Computed values

intermetallic TaCo2Al5 (I4/mmm) / r2SCAN+rVV10 / mean density of states in a window of roughly ±0.4 eV centred on EF 0.244 states/eV per atom
Y6ScInN8 (P2/m), neutral Y vacancy (site 4 of 4), 32-atom cell / DFT-PBEsol (remark: doubtful: the moment doesn't fit the electron count, so bands are partly filled on this k-mesh) / calculated largest energy gap near the Fermi level 0.733 eV / calculated HOMO-LUMO energy gap ΔEHL 0.000 eV
V3Te (vanadium telluride) (Pm-3n), Se on the Te site, 1 out of 8 / PBEsol+DMFT / max. long-lived d moment (PM state) 0.186 μ_B / max. instantaneous d moment 1.919 μ_B
intermetallic MgAg3Zn3, slab model of the (0001) surface, ≈9-Å-thick layer with the outermost Ag substituted by Cu, indices in the ordered crystal's lattice basis / DFT-HSE06 / work function Φ 4.31 eV
intermetallic Hf5TiRh4 (P4/mmm), (110) surface, 9.2 Å slab / r2SCAN+SOC (remark: doubtful: it includes the strain energy of another functional's geometry) / surface energy per unit area 1.69 J/m²
GaAlGe (F-43m), (110) surface, 6.6 Å film / MACE-MPA-0 (machine-learned potential) / surface energy per unit area 0.51 J/m²
Au5Ag6Zn (Immm) / DFT-r2SCAN / formation energy from the elements -0.08 eV atom⁻¹
Mo3WOs2Te8 (molybdenum tungsten osmium telluride) (P1) / DFT-HSE06 / electron effective mass 0.77 m_0
SrPdAuSn2 (Cmme), Bi substituting for Sn (4-fold site), 1 in 12 / DFT-PBEsol / mean density of states in a window of roughly ±0.4 eV centred on EF 0.436 states/eV per atom
Cd3Zn2Se2Te3 (Imm2) / r2SCAN+rVV10 / electron effective mass 0.10 m_0
intermetallic Pt3AgAuCu2 (P1) / PET-OMAD-S (machine-learned potential) / atomic volume 14.5 Å³/atom
WSe2, Sb substituting for W in a sheet, 1 in 12 / DFT-PBEsol / work function Φ 4.88 eV
Cu4Zn5 (I4/mmm) / BLYP (remark: doubtful: it includes the strain energy of another functional's geometry) / formation energy from the elements 0.03 eV atom⁻¹
intermetallic Cu3Al (P63/mmc), (10-10) surface, 8.9 Å slab / vdW-DF-C09 / surface energy per unit area 1.96 J/m²
intermetallic RuIr6Ni (P4/mmm), neutral Ir vacancy (next to 8 Ir and 4 Ni), 32-atom simulation cell, with respect to the elemental phases / DFT-r2SCAN (remark: doubtful) / E_f 2.41 eV
YbF3 (Pnma), (010) surface, 6.8 Å film / DFT-PBEsol / average nearest-neighbour interatomic distance 2.186 Å / film thickness measured between the outermost atomic centers 5.827 Å / minimum atomic pair distance r_min 2.159 Å
AlBiS2 (C2/m) / HISS (remark: doubtful) / mean density of states in a window of roughly ±0.4 eV centred on EF 0.114 states/eV per atom
TaMo2Si6 (C2/m), (110) surface, 8.5 Å film / DFT-PBEsol / work function Φ 4.71 eV
Sr2Ni6Sn (C2/m) / DFT-PBEsol / mean density of states in a window of roughly ±0.4 eV centred on EF 1.122 states/eV per atom / modulus of rigidity (Hill average) 33.12 GPa / Young's modulus (Voigt–Reuss–Hill average) 89.15 GPa / highest zone-center phonon frequency of the computed cell 245.3 1/cm / Poisson's ratio (Voigt–Reuss–Hill average) 0.346 / polycrystalline P-wave velocity 4.381 km/s
NbRuCo4 (F-43m), Al substituting for Co, 1 in 16 / DFT-PBEsol / mean density of states in a window of roughly ±0.4 eV centred on EF 1.296 states/eV per atom / spin polarisation near the Fermi level -34.72 % / total magnetic moment per cell 20.14 μ_B / largest on-site spin moment 1.381 μ_B
MgFe6P4 (magnesium iron phosphide) (P-6m2) / TM (remark: doubtful: the average over energy may be far from the value at the Fermi level itself, and can even change the other way) / mean density of states in a window of roughly ±0.4 eV centred on EF 0.917 states/eV per atom
intermetallic Li4Cd4TiAg (P4/m) / DFT (LDA) (remark: doubtful: it includes the strain energy of another functional's geometry) / formation energy from the elements -0.07 eV atom⁻¹
intermetallic Y3CoAl3Sn2 (P-62m), (10-10) surface, 18.6 Å slab / DFT-PBEsol / mean density of states in a window of roughly ±0.2 eV centred on EF 0.430 states/eV per atom
Pd2MgAl (P4/mmm) / DFT-r2SCAN / mass per unit volume 7.409 g cm⁻³ / average nearest-neighbour interatomic distance 2.680 Å / average distance between Al and its 8 nearest neighbours 2.680 Å / average distance between Mg and its 8 nearest neighbours 2.680 Å